DFT results

formula  space group  case  functional  remark  surface energy [J/m²]
InZn2AgS4  I-42m, #121  (001)-oriented surface  r2SCAN  -  0.63
ClO2F  P212121, #19  (101)-oriented surface  r2SCAN  -  0.04
ScMn2Ba4SbO10F  I41md, #109  (101)-oriented surface  r2SCAN  may be polar  0.99
ZrCa2S4  Cmmm, #65  (010)-oriented surface  r²SCAN+rVV10  -  0.63
Ni9TiSi2  P4/mmm, #123  (001)-oriented surface, no spin  r2SCAN  -  2.60
GaInGe2Te  Imma, #74  (103)-oriented surface  r²SCAN+rVV10  -  0.73
trirutile ZnSb2O6  -  (110)-oriented surface  r2SCAN  -  1.25
AgCsBr2  Cmcm, #63  (151)-oriented surface  r2SCAN  -  0.16
Co2LuCaC2  P-4m2, #115  (001)-oriented surface  r2SCAN  -  1.45
Mn7Cu2Ga3  Immm  (132) surface  r2SCAN  -  1.39
Ga2O3  Cc  (201) surface  r2SCAN  -  0.94
Cr2Al  P-3m1  (01-12) surface  r²SCAN+rVV10  -  2.48